DFT results

GeOF$_{2}$²⁻ (aq), trigonal pyramidal, singlet by B3LYP-D4/C-PCM with no outer waters → highest harmonic wavenumber 689 cm-1